With HSE06, we obtain for the (110) surface of Zr3AlN in Cmcm (6.4 Å film) a work function φ of 3.39 eV.
With r2SCAN+SOC, we obtain for the (11-20) face of TaMoSi2C4 in #156 (4.7 Å thick layer) a work function φ of 4.78 eV.
With mBEEF, we obtain for the (11-20) surface of RbCrSe2 in R-3m (5.7 Å film) a work function φ of 3.68 eV.
Calculations on the (1 1 0) face of Au3CuIn in #14 (8.7 Å thick layer) with r²SCAN yield a work function φ of 4.69 eV.
Calculations on a 2D sheet of ordered VSnS1.5Se2.5 with N12 (remark: doubtful) yield a work function φ of 5.55 eV.
With mTASK, we obtain for a (001)-oriented film of LaRhAl2 (around 11 Å in thickness, indices relative to the ordered structure's axes) a work function φ of 3.71 eV.
Calculations on the (1 0 0) face of HfVGa in #129 (9.2 Å thick layer) with r²SCAN yield a work function φ of 3.94 eV.
Calculations on the (11-20) face of TiWN2 in #156 (7.6 Å thick layer) with HSE06 yield a work function φ of 3.76 eV.
With HSE06, we obtain for a (10-10)-oriented film of Sc3RhNi2Sn3 (ca. 13 Å thick, in the ordered crystal's own setting, outermost Sc sites occupied by Hf) a work function φ of 4.21 eV.
With PBEsol, we obtain for the (1 0 0) face of Sc3SeS2 in #71 (3.7 Å thick layer) a work function φ of 3.16 eV.
Calculations on the (10-11) face of Ru2Rh in #164 (9.2 Å thick layer) with OFR2 yield a work function φ of 4.82 eV.
Calculations on the (110) surface of TiCo2Si in Fm-3m (6.0 Å film) with PBEsol yield a work function φ of 4.42 eV.
With r2SCAN+SOC, we obtain for the (100) surface of SrCaSi4 in I-4m2 (10.8 Å film) a work function φ of 3.29 eV.
With PBEsol, we obtain for the (100) surface of Nb8Pt in I4/mmm (9.7 Å film) a work function φ of 3.82 eV.
Calculations on the (0 1 0) face of CrMoAs2 in #26 (18.7 Å thick layer) with HSE06 yield a work function φ of 3.16 eV.
With r²SCAN, we obtain for the (001) surface of CoNi5 in P2/m (18.0 Å film) a work function φ of 4.86 eV.
Calculations on a (101)-oriented film of PtIn2 (approximately 11 Å thick) with r²SCAN yield a work function φ of 4.36 eV.
With r2SCAN+D3(BJ)-ATM, we obtain for the (1 0 1) face of Ti4Mo in #87 (8.7 Å thick layer) a work function φ of 3.66 eV.
With HISS, we obtain for a (11-20) film of Ru2Co2NiAl5 (about 8 Å thick (on the ordered crystal's own axes)) a work function φ of 4.78 eV.
With PBEsol+SOC, we obtain for the (1 0 1) face of U2O2Te in #139 (7.4 Å thick layer) (remark: doubtful) a work function φ of 2.45 eV.
Calculations on the (0 1 0) face of ScPdAu4 in #12 (8.6 Å thick layer) with PBEsol yield a work function φ of 4.98 eV.
With LDA, we obtain for the (1 0 0) face of LaIrRhSnP in #129 (6.2 Å thick layer) a work function φ of 4.29 eV.
Calculations on the (10-10) face of SrAgIn in #189 (13.5 Å thick layer) with EV93 yield a work function φ of 2.26 eV.
With HSE12s, we obtain for a (110)-oriented film of Zr3Ti2Zn (about 9 Å thick, with hafnium in place of the outermost titanium) (remark: doubtful) a work function φ of 3.95 eV.
With vdW-DF2, we obtain for the (100) surface of Fe2MnGeN in I4/mcm (7.7 Å film) (remark: not the ground state) a work function φ of 4.54 eV.
With r2SCAN+D3(BJ), we obtain for the (100) surface of Pd4Au3Al in I4/mmm (8.2 Å film) a work function φ of 4.97 eV.
Calculations on the (1 0 0) face of La6RuTe5 in #12 (11.0 Å thick layer) with SCAN+rVV10 yield a work function φ of 2.92 eV.
Calculations on the (0 1 0) face of SrPdNiGa5 in #44 (14.2 Å thick layer) with HSE12s yield a work function φ of 3.88 eV.
With LDA, we obtain for a (110) film of SnAu (about 15 Å thick) a work function φ of 4.53 eV.
Calculations on a (100)-oriented film of NiAl2 (film thickness ca. 8 Å, Miller indices {100} in the underlying tetragonal lattice, In substitution at the outermost Al positions) with r2SCAN+rVV10 yield a work function φ of 4.48 eV.
Calculations on the (110) surface of PtZnIn in F-43m (8.7 Å film) with HSE06 yield a work function φ of 4.26 eV.
With BEEF-vdW, we obtain for the (1 0 1) face of Ca2ScPd3 in #123 (9.6 Å thick layer) a work function φ of 3.47 eV.